the reaction NH3* → NH2* + H* on Ru(0001) precovered with 2.9 PF3 per nm², 1.02 nm² cell
functional: harmonic transition-state theory on RPBE//rev-vdW-DF2
lg(k_fwd/s⁻¹) at 200 °C: -1.1
lg(k_fwd/s⁻¹) at 300 °C: 1.3
lg(k_fwd/s⁻¹) at 400 °C: 3.0
lg(k_rev/s⁻¹) at 300 °C, site-normalised, unit coverages: 2.1

reaction Rh(acac)(cod)* → Rh(CH3C(O)CHC(CH2)O)(cod)* + H* on Rh(211) precovered with 1.1 acac per nm², 1.78 nm² cell, acac: acetylacetonate, cod: 1,5-cyclooctadiene
functional: harmonic transition-state theory on r2SCAN+rVV10//rev-vdW-DF2
remark: the same calculation in rev-vdW-DF2 missed its lab check on clean surfaces' barriers; the slab's lower magnetic state isn't used; may be too fast, as any rise to the separated fragments isn't counted
lg(k_fwd/s⁻¹) at 200 °C: 10.0
lg(k_fwd/s⁻¹) at 300 °C: 10.4
lg(k_fwd/s⁻¹) at 400 °C: 10.8
log10 of the reactive uptake coefficient at 300 °C, excluding site blocking by the layer: 0.0

reaction Mo(cyclo[CCHCHCHCH])CpCl2* → MoCpCl2* + cyclo[CCHCHCHCH]* on Mo(110)
functional: harmonic transition-state theory on optB88-vdW//rev-vdW-DF2
remark: the same calculation in rev-vdW-DF2 missed its lab check on barriers; an adsorbate's ring lies on the surface, and has nearly left its metal
lg(k_fwd/s⁻¹) at 200 °C: 2.0
lg(k_fwd/s⁻¹) at 300 °C: 3.9
lg(k_fwd/s⁻¹) at 400 °C: 5.2

the reaction Co(CH3N(CH3)CH2CHN(CH3)CH3)Cl2* → CoCl2* + CH3N(CH3)CH2CHN(CH3)CH3* on Si-terminated CoSi2(111)
functional: harmonic transition-state theory on rev-vdW-DF2
remark: this method missed its lab check on barriers; a bond is so stretched that an adsorbate may be little more than its pieces
lg(k_fwd/s⁻¹) at 200 °C: 12.6
lg(k_fwd/s⁻¹) at 300 °C: 12.9
lg(k_fwd/s⁻¹) at 400 °C: 13.1

the reaction CH3C* → CH2C* + H* on Ir(100)
functional: harmonic transition-state theory on RPBE//rev-vdW-DF2
lg(k_fwd/s⁻¹) at 200 °C: 3.7
lg(k_fwd/s⁻¹) at 300 °C: 5.2
lg(k_fwd/s⁻¹) at 400 °C: 6.2
lg(k_rev/s⁻¹) at 300 °C, site-normalised, unit coverages: 7.0

the reaction Co(tmeda)Cl2* → CoCl2* + tmeda* on Co/Si-terminated CoSi(100) precovered with 14.1 Si per nm², 1.56 nm² cell, tmeda: tetramethylethylenediamine
functional: harmonic transition-state theory on rev-vdW-DF2
remark: this method missed its lab check on clean surfaces' barriers; the surface itself rearranges; an adsorbed state may be short-lived; a lower path, on which other bonds change too, may exist; only an estimate, as no saddle converged; may be too fast, as any rise to the separated fragments isn't counted; further bonds break past the saddle
lg(k_fwd/s⁻¹) at 200 °C: 5.1
lg(k_fwd/s⁻¹) at 300 °C: 6.7
lg(k_fwd/s⁻¹) at 400 °C: 7.8

the reaction Ru(chd)(CO)3* → Ru(chd)(CO)2* + CO* on Al-terminated RuAl(100) precovered with 22.3 Ru per nm², 1.61 nm² cell, chd: 1,3-cyclohexadiene
functional: harmonic transition-state theory on r2SCAN+rVV10//rev-vdW-DF2
remark: the same calculation in rev-vdW-DF2 missed its lab check on clean surfaces' barriers; the surface itself rearranges; may include the slab's own magnetism; the layer rearranges into a higher form than its reference, and a lower one may exist; an adsorbate's ring lies on the surface, and has nearly left its metal; it may split as it lands; the barrier may be too high, as the path starts above the reactants' lowest state; the search may have missed a lower arrangement of the layer; may be too fast, as any rise to the separated fragments isn't counted
lg(k_fwd/s⁻¹) at 200 °C: 8.3
lg(k_fwd/s⁻¹) at 300 °C: 9.2
lg(k_fwd/s⁻¹) at 400 °C: 9.8

the reaction SiHCl3* → SiHCl2* + Cl* on Si-terminated C54-TiSi2(111) precovered with 8.8 CH3 per nm², 1.36 nm² cell
functional: harmonic transition-state theory on RPBE//rev-vdW-DF2
remark: the surface itself rearranges; the layer rearranges into a higher form than its reference, and a lower one may exist; may include a further rebuilding of the surface; a lower path may have been missed; may be too fast, as any rise to the separated fragments isn't counted; the reactant is unbound in this method, so this means little
lg(k_fwd/s⁻¹) at 200 °C: -19.9
lg(k_fwd/s⁻¹) at 300 °C: -14.3
lg(k_fwd/s⁻¹) at 400 °C: -10.4

scission of a ring bond in cyclo[CCHCH(O)CHCH]*, yielding CHCCHCHCHO*, on Pt(111)
functional: harmonic transition-state theory on r2SCAN+rVV10//rev-vdW-DF2
remark: the same calculation in rev-vdW-DF2 missed its lab check on barriers
lg(k_fwd/s⁻¹) at 200 °C: 4.8
lg(k_fwd/s⁻¹) at 300 °C: 6.4
lg(k_fwd/s⁻¹) at 400 °C: 7.6
lg(k_rev/s⁻¹) at 300 °C: -0.1

the reaction SiH3Cl* → SiH2Cl* + H* on Ni/Si-terminated NiSi(111) precovered with 1.3 iPr-amd per nm², 1.54 nm² cell, iPr-amd: N,N'-diisopropylacetamidinate
functional: harmonic transition-state theory on r2SCAN+rVV10//rev-vdW-DF2
remark: the same calculation in rev-vdW-DF2 missed its lab check on clean surfaces' barriers; an adsorbed state may be short-lived; getting through the layer probably has a higher barrier; no saddle, as the path falls straight to the products
lg(k_fwd/s⁻¹) at 200 °C: 12.6
lg(k_fwd/s⁻¹) at 300 °C: 12.4
lg(k_fwd/s⁻¹) at 400 °C: 12.2

the reaction Ni(C2H5)Cl* → NiCl* + C2H5* on Al-terminated Ni2Al3(10-11)
functional: harmonic transition-state theory on rev-vdW-DF2
remark: this method missed its lab check on barriers
lg(k_fwd/s⁻¹) at 200 °C: 6.9
lg(k_fwd/s⁻¹) at 300 °C: 7.8
lg(k_fwd/s⁻¹) at 400 °C: 8.5
lg(k_rev/s⁻¹) at 300 °C, site-normalised, unit coverages: 4.5

the reaction NbBr5* → NbBr4* + Br* on Si-terminated NbSi2(10-12) precovered with 16.9 Nb per nm², 1.53 nm² cell
functional: harmonic transition-state theory on r2SCAN+rVV10//rev-vdW-DF2
remark: the same calculation in rev-vdW-DF2 missed its lab check on clean surfaces' barriers; the surface itself rearranges; a bond is so stretched that an adsorbate may be little more than its pieces; the layer rearranges into a lower form than its reference; an adsorbed state may be short-lived; it may split as it lands; counts from the reactant's rearranged layer; the layer is metastable; only an estimate, as no saddle converged; may be too fast, as any rise to the separated fragments isn't counted
lg(k_fwd/s⁻¹) at 200 °C: 13.0
lg(k_fwd/s⁻¹) at 300 °C: 13.1
lg(k_fwd/s⁻¹) at 400 °C: 13.1

Hf(HF)(NH)F(ads) → Hf(NH)F(ads) + HF(ads) on mixed-terminated (Hf/N) HfN(100)
functional: harmonic transition-state theory on RPBE//rev-vdW-DF2
remark: freeing the products takes more than this barrier; a reactant or product has no intact minimum
lg(k_fwd/s⁻¹) at 200 °C: 11.1
lg(k_fwd/s⁻¹) at 300 °C: 11.4
lg(k_fwd/s⁻¹) at 400 °C: 11.6

the reaction Ni(iPr-amd)2* → Ni(iPr-amd)* + iPr-amd* on Al/Ni-terminated NiAl(110) precovered with 1.8 CH3CH(CH2)CH3 per nm², 1.64 nm² cell, iPr-amd: N,N'-diisopropylacetamidinate
functional: harmonic transition-state theory on optB88-vdW//rev-vdW-DF2
remark: the same calculation in rev-vdW-DF2 missed its lab check on clean surfaces' barriers; the barrier may be far too high, as the path may not begin at the reactant's lowest pose; the surface itself rearranges; the layer rearranges into a higher form than its reference, and a lower one may exist; may be too fast, as any rise to the separated fragments isn't counted
lg(k_fwd/s⁻¹) at 200 °C: -3.1
lg(k_fwd/s⁻¹) at 300 °C: -0.4
lg(k_fwd/s⁻¹) at 400 °C: 1.6